Calculated properties

a vacuum-separated Hf0.5Zr0.5O2 (101) slab containing 8 cation planes and constructed from the non-centrosymmetric orthorhombic structure (space group Pca2_1) (2 H2O adsorbed for every 37 Å² of each face, alternately stacked Hf and Zr planes, polar direction parallel to c) was studied in one-shot HSE06 on r2SCAN+rVV10 orbitals and geometries (remark: not checked against measurements; the bare film is only metastable; it may have no barrier to the lower form; sensitive to the arrangement of H; only metastable), where its change in ionisation energy from the bare film (from the bulk band edge, mean of both faces) equals -0.74 eV. Within HSE06 on r2SCAN+rVV10 geometries, a free-standing (101) film of 4 cation layers cut from polar orthorhombic (Pca21) HfO2 (polar axis c, with 3 H2O taken up on each face and 1 × (H⁺ taken off on the positive face and H⁺ added on the negative face) per 36 Å² cell) (remark: not checked against measurements; the bare film is only metastable; sensitive to the arrangement of H) is found to have a change in ionisation energy from the bare film (from the bulk band edge, mean of both faces) of -0.23 eV.